With ωB97M-V//ωB97X-D3(BJ), we obtain for the gas-phase dissociative electron attachment e⁻ + FeCp(OH) → Fe(OH)⁻ + Cp (remark: not checked against measurements) an Eth (thermochemical, 0 K) of 2.43 eV.